Calculated properties

| Crystal | Symmetry | System | Functional | Remark | Relative enthalpy (rocksalt structure taken as zero) [meV/atom] |
|---|---|---|---|---|---|
| SmO | F-43m | 12 GPa | PET-OMat-S (machine-learned potential) | - | 486.7 |
| GeS | F-43m | 2 GPa | MACE-MPA-0 (machine-learned potential) | - | 355.0 |
| VN | P63/mmc | at 9 GPa | PBE | doubtful: it includes the strain energy of another functional's geometry | -85.41 |
| wurtzite LiF | - | 6 GPa | PBEsol | - | 65.26 |
| WC-type TaC | P-6m2 | at 3 GPa | PW91 | doubtful: it includes the strain energy of another functional's geometry | 419.9 |
| rhombohedral GeSe | - | 2 GPa | revTPSS | doubtful: it includes the strain energy of another functional's geometry | 1.160 |